DFT (r2SCAN) gives CuF$_2$O$_3$Re in P2$_1$/m a d$_{NN}$(Re–O) of 1.74 Å, a d$_{NN}$(Cu–O) of 1.83 Å and a d$_{NN}$(Re–F) of 1.99 Å.